Simulation summary

Task: estimate the DFT (PBEsol) result for BaO4Br2 in No. 68.
Answer: formation energy per atom -0.90 eV per atom

Task: estimate the LAK result for Y2Ru3Ni in R-3m (remark: doubtful: it includes the strain energy of another functional's geometry).
Answer: formation energy per atom -0.33 eV per atom